Computed values

According to GGA-PBEsol, randomly distributed Al_Co substitutional defects in CoAl (Pm-3m) (12% Co-site defects, equivalent to 6.1 in every 100 lattice sites, spins initialized ferromagnetically) has a typical Co–Co nearest-neighbor distance of 2.83 angstrom, a typical interatomic distance from cobalt to the closest aluminum atom of 2.41 angstrom and a typical Al–Al nearest-neighbor distance of 2.58 angstrom.